{"compound": "HfZrO4", "space_group": "Pc, no. 7", "system": "W on the Hf site next to Si on the Hf site (W_Hf–Si_Hf), polar orthorhombic phase, Hf and Zr in alternate (001) planes, charge 0, spin 1, about C1 symmetry, nucleus: O with 1 W at 2.08 Å, 2 Zr at 2.15 to 2.23 Å and 1 Hf at 2.24 Å, 2.08 Å from the atom with the most spin", "method": "PBEsol on HSE06 geometries", "isotropic part of the ¹⁷O hyperfine tensor [MHz]": 1.94, "anisotropic ¹⁷O hyperfine coupling constant b (A∥ = a + 2b) [MHz]": 1.83, "∫(ρ↑ − ρ↓) dV over the atom's Voronoi cell [electrons]": 0.068}
{"compound": "corundum (Al2O3)", "system": "N on the O site next to Hf on the Al site (N_O–Hf_Al), charge +1, spin 1/2, about C1 symmetry, nucleus: O with 4 Al at 1.87 to 2.01 Å, 2.73 Å from the atom with the most spin", "method": "DD-PBE0 on HSE06 geometries", "isotropic part of the ¹⁷O hyperfine tensor [MHz]": -4.41, "anisotropic ¹⁷O hyperfine coupling constant b (A∥ = a + 2b) [MHz]": -3.14, "¹⁷O nuclear quadrupole coupling e²Qq/h [MHz]": 2.33, "∫(ρ↑ − ρ↓) dV over the atom's Voronoi cell [electrons]": 0.016}